Calculated properties

Task: estimate the hybrid DFT (HSE06) result for NiRh3Al8 [Pm-3m] (remark: doubtful: it includes the strain energy of another functional's geometry).
Answer: mixing energy relative to RhAl2 and NiAl2 in the Fm-3m structure 3.681 meV/atom

Q: What does vdW-DF-cx give for Al4RhNi [P4/mmm] (remark: doubtful: it includes the strain energy of another functional's geometry)?
A: The mixing energy relative to RhAl2 and NiAl2 in the Fm-3m structure is 6.011 meV/atom.